Computed values

[EAM (force field)] L12 PtNi3 in Pm-3m: volume = 11 Å3/atom
[DFT-PBEsol] InAlS3 in R-3, No. 148: volume = 19 Å3/atom
[PET-OMat-S (machine-learned potential)] CdZn9 in Amm2, No. 38, P = 2.5 GPa: volume = 15 Å3/atom
[GFN1-xTB (tight binding)] GeSi7 in P3m1, No. 156: volume = 22 Å3/atom